Simulation summary

[hybrid DFT (HSE06)] N vacancy close to the GaN(1-100)/SiO2 interface, 6.2 Å inside the GaN layer from interface no. 1, 4-fold Ga coordination (remark: one site in one model; this method missed its lab check): vertical CTL from q = +1 to q = 0 with respect to the GaN VBM = 3.57 eV, E_rel (q: +1 → 0, after the vertical transition) = 0.64 eV, vertical CTL from q = 0 to q = +1 with respect to the GaN VBM = 2.16 eV, E_rel (q: 0 → +1, after the vertical transition) = 0.77 eV, mass-weighted distortion ΔQ (+1/0) = 3.2 amu^½ Å